Computed values

Formula, Symmetry, Functional, Remark, Energy of mixing from CdS and ZnS in the P63mc structure [meV/atom]
ordered Zn0.25Cd0.75S, P63mc, mBEEF, doubtful: it includes the strain energy of another functional's geometry, 8.156